{"formula": "PN2H", "sg": "P212121", "xc": "HSE06 hybrid DFT", "computed E_g (direct) [eV]": 6.28}